Simulation summary

silicon, Ge–vacancy defect pair (Ge_Si–Vac_Si), charge -1, spin 3/2, about C3v symmetry, nucleus: Si with 4 Si at 2.36 to 2.37 Å, 3.94 Å from the atom with the most spin, mean of 6 alike
functional: PBEsol on HSE06 geometries
remark: the ground state is unsure
spin-up minus spin-down electron count in the atom's Voronoi cell: 0.033 electrons